crystal; theory; remark; result
amorphous 59SiO₂–33SrO–8CaO (mol%); r2SCAN+rVV10; "a learned potential made the glass; this method failed its lab check; its conductivities tend to be low"; κAF at 600 K 0.732 W/mK
amorphous As₄₁Ge₂₄Te₂₇Se₈; r2SCAN+rVV10; "a learned potential made the glass; this method failed its lab check; its conductivities tend to be low"; "κAF at 100 K 0.136 W/mK; κAF at 150 K 0.143 W/mK; κAF at 200 K 0.147 W/mK; κAF at 250 K 0.148 W/mK; κAF at 400 K 0.150 W/mK; κAF at 500 K 0.150 W/mK"
amorphous 26.6In₂O₃–38SiO₂–17.7MgO–17.7ZnO (mol%); r2SCAN+rVV10; "a learned potential made the glass; this method failed its lab check; its conductivities tend to be low"; κAF at 600 K 0.777 W/mK
amorphous Hf51Al34La15 oxide; r2SCAN+rVV10; "a learned potential made the glass; this method failed its lab check; its conductivities tend to be low"; "κAF at 100 K 0.364 W/mK; κAF at 150 K 0.519 W/mK; κAF at 200 K 0.640 W/mK; κAF at 250 K 0.731 W/mK; κAF at 400 K 0.881 W/mK; κAF at 500 K 0.928 W/mK"
amorphous 50.4Bi₂O₃–49.6WO₃ (mol%); r2SCAN+rVV10; "a learned potential made the glass; the cells have voids; this method failed its lab check; its conductivities tend to be low"; κAF at 600 K 0.482 W/mK
amorphous La37Sc24Ti23Zr16 oxide; r2SCAN+rVV10; "a learned potential made the glass; this method failed its lab check; its conductivities tend to be low"; κAF at 600 K 0.998 W/mK
amorphous 44.3La₂O₃–29.6Al₂O₃–26.1ZrO₂ (mol%); r2SCAN+rVV10; "a learned potential made the glass; this method failed its lab check; its conductivities tend to be low"; "κAF at 100 K 0.408 W/mK; κAF at 150 K 0.559 W/mK; κAF at 200 K 0.665 W/mK; κAF at 250 K 0.739 W/mK; κAF at 400 K 0.853 W/mK; κAF at 500 K 0.887 W/mK"
amorphous Bi56Ta44 oxide; r2SCAN+rVV10; "a learned potential made the glass; this method failed its lab check; its conductivities tend to be low"; "κAF at 100 K 0.308 W/mK; κAF at 150 K 0.412 W/mK; κAF at 200 K 0.489 W/mK; κAF at 250 K 0.545 W/mK; κAF at 400 K 0.635 W/mK; κAF at 500 K 0.663 W/mK"